Computed values

When a (110)-cut slab of Mg4ZnGa (~12 Å thick, outermost Ga replaced by Al) is calculated with PBEsol, the ⟨dNN⟩ is 2.843 Å, the height difference Δz between the highest and lowest atoms is 9.256 Å and the dNN between a substituted site and the rest of the film is 2.893 Å.
When the (111) surface of NbW (space group Fd-3m) (7.4 Å film) is calculated with r²SCAN, the ⟨dNN⟩ is 2.672 Å, the film thickness measured between the outermost atomic centers is 6.221 Å and the shortest interatomic distance is 2.648 Å.
We ran HSE06 on the (110) facet of Tl2HgBr4 (space group C2/m) (d_slab = 8.4 Å) and found that its ⟨dNN⟩ is 2.787 Å, its film thickness measured between the outermost atomic centers is 6.979 Å and its shortest interatomic distance is 2.561 Å.
We ran PBEsol on the (10-10) facet of NbMoCo4 (space group P-3m1) (d_slab = 8.1 Å) and found that its ⟨dNN⟩ is 2.380 Å, its film thickness measured between the outermost atomic centers is 6.863 Å and its shortest interatomic distance is 2.212 Å.
We ran r²SCAN on the (100) facet of TiV3 (space group P4/nmm) (d_slab = 6.0 Å) and found that its ⟨dNN⟩ is 2.505 Å, its film thickness measured between the outermost atomic centers is 4.518 Å and its shortest interatomic distance is 2.390 Å.
When the (11-20) facet of SrNiAl2 (space group R-3m) (d_slab = 8.3 Å) is calculated with r²SCAN, the ⟨dNN⟩ is 2.619 Å, the film thickness measured between the outermost atomic centers is 6.899 Å and the shortest interatomic distance is 2.345 Å.
We ran r²SCAN on the (001) facet of CrCu8 (space group I4/mmm) (d_slab = 7.3 Å) and found that its ⟨dNN⟩ is 2.484 Å, its film thickness measured between the outermost atomic centers is 5.816 Å and its shortest interatomic distance is 2.449 Å.
When the (10-10) surface of MgCuAs (space group P63mc) (14.2 Å film) is calculated with r²SCAN, the ⟨dNN⟩ is 2.497 Å, the film thickness measured between the outermost atomic centers is 13.17 Å and the shortest interatomic distance is 2.326 Å.
We ran r²SCAN on the (100) facet of Sn5SSe4 (space group C2/m) (d_slab = 18.1 Å) and found that its ⟨dNN⟩ is 2.810 Å, its film thickness measured between the outermost atomic centers is 17.15 Å and its shortest interatomic distance is 2.620 Å.
We ran PBEsol on the (100) facet of Ag2CuSnTe4 (space group I-42m) (d_slab = 9.2 Å) and found that its ⟨dNN⟩ is 2.630 Å, its film thickness measured between the outermost atomic centers is 9.210 Å and its shortest interatomic distance is 2.564 Å.
We ran r²SCAN on the (10-10) facet of W3Mo3Al2 (space group R32) (d_slab = 10.1 Å) and found that its ⟨dNN⟩ is 2.536 Å, its film thickness measured between the outermost atomic centers is 8.677 Å and its shortest interatomic distance is 2.440 Å.
We ran r²SCAN on the (001) facet of Ta2Cr (space group I4/mmm) (d_slab = 19.3 Å) and found that its ⟨dNN⟩ is 2.647 Å, its film thickness measured between the outermost atomic centers is 17.44 Å and its shortest interatomic distance is 2.592 Å.
We ran r²SCAN on the (010) surface of WRh5 (space group Amm2) (8.2 Å film) and found that its ⟨dNN⟩ is 2.582 Å, its film thickness measured between the outermost atomic centers is 6.789 Å and its shortest interatomic distance is 2.512 Å.
We ran r²SCAN on the (110) facet of LaAgInGa (space group F-43m) (d_slab = 7.5 Å) and found that its ⟨dNN⟩ is 3.033 Å, its film thickness measured between the outermost atomic centers is 5.885 Å and its shortest interatomic distance is 3.002 Å.
When the (100) facet of PoGa2Se4 (space group I4/m) (d_slab = 11.3 Å) is calculated with r²SCAN, the ⟨dNN⟩ is 2.465 Å, the film thickness measured between the outermost atomic centers is 10.41 Å and the shortest interatomic distance is 2.363 Å.
We ran PBEsol on the (10-10) facet of W2Fe3Si (space group P63/mmc) (d_slab = 8.1 Å) and found that its ⟨dNN⟩ is 2.406 Å, its film thickness measured between the outermost atomic centers is 6.990 Å and its shortest interatomic distance is 2.198 Å.